1. Sc2NiAl8 [P4/mmm], interstitial C: DFT-r2SCAN binding energy of one added C atom -0.93 eV, volume that one added C atom takes up 7.3 Å³, change of the cell's net moment with one C atom added 0.00 μB
2. Ti2NbSn [Cmcm], interstitial C: DFT-r2SCAN binding energy of one added C atom 1.44 eV, volume that one added C atom takes up 7.1 Å³, change of the cell's net moment with one C atom added 0.00 μB
3. Sc2Ti2N3 [C2/m], point defect C(i): DFT-r2SCAN binding energy of one added C atom 1.15 eV, volume that one added C atom takes up -0.1 Å³, change of the cell's net moment with one C atom added 0.00 μB
4. MnFe7 [I4/mmm], point defect C(i): DFT-r2SCAN binding energy of one added C atom -0.25 eV, volume that one added C atom takes up 2.7 Å³, change of the cell's net moment with one C atom added -2.38 μB
5. HfZr4N5 [I4/m], interstitial C: DFT-r2SCAN binding energy of one added C atom -3.89 eV, volume that one added C atom takes up 11.0 Å³, change of the cell's net moment with one C atom added 0.00 μB
6. alpha-Nb2C [Pnma], point defect C(i): DFT-r2SCAN binding energy of one added C atom 0.79 eV, volume that one added C atom takes up 3.6 Å³, change of the cell's net moment with one C atom added 0.00 μB
7. Ba4Nb2O9 [P63/m], point defect C(i): DFT-r2SCAN binding energy of one added C atom -3.91 eV, volume that one added C atom takes up 9.3 Å³, change of the cell's net moment with one C atom added 2 μB
8. Ca5Ni2Sb [I4/mcm], point defect C(i): DFT-r2SCAN binding energy of one added C atom 0.08 eV, volume that one added C atom takes up 8.8 Å³, change of the cell's net moment with one C atom added 0.00 μB
9. ZrAl3-type MgPd3, point defect C(i): DFT-r2SCAN binding energy of one added C atom -0.20 eV, volume that one added C atom takes up 9.1 Å³, change of the cell's net moment with one C atom added 0.00 μB
10. MnNi4 [I4/m], interstitial C: DFT-r2SCAN binding energy of one added C atom -1.02 eV, volume that one added C atom takes up 7.1 Å³, change of the cell's net moment with one C atom added -2 μB
11. MgB9N [R-3m], point defect C(i): DFT-r2SCAN binding energy of one added C atom -3.50 eV, volume that one added C atom takes up 8.6 Å³, change of the cell's net moment with one C atom added 0.00 μB
12. Hf3C2O [C2/m], point defect C(i): DFT-r2SCAN (remark: with the framework broken) binding energy of one added C atom -0.53 eV
13. Fe5GeB2 [I4/mcm], point defect C(i): DFT-r2SCAN binding energy of one added C atom -2.75 eV, volume that one added C atom takes up 5.4 Å³, change of the cell's net moment with one C atom added -2.27 μB
14. Fe3AlSi2 [P4/mmm], point defect C(i): DFT-r2SCAN binding energy of one added C atom -1.99 eV, volume that one added C atom takes up 10.1 Å³, change of the cell's net moment with one C atom added 0.00 μB
15. Sc3SbTe3 [I4132], point defect C(i): r2SCAN+rVV10 binding energy of one added C atom -3.07 eV, volume that one added C atom takes up 8.5 Å³, change of the cell's net moment with one C atom added 0.00 μB
16. V5Si3 [I4/mcm], interstitial C: DFT-r2SCAN binding energy of one added C atom -0.73 eV, volume that one added C atom takes up 5.9 Å³, change of the cell's net moment with one C atom added 0.00 μB